DFT results

gallium aluminum nitride Ga₅AlN₆ [P31m], +1.5% biaxial strain in the (0001) plane
functional: HSE06@PBE
calculated smallest direct gap: 3.115 eV

Mg₂N₂O₇ [C2/m]
functional: PBEsol
remark: doubtful
hole mass (harmonic mean over directions): 3.111 m_e

rutile tin dioxide
functional: LDA
hole mass (harmonic mean over directions): 1.361 m_e

orthorhombic nickel germanide [Pnma]
functional: PBE
formation energy: -0.3 eV/atom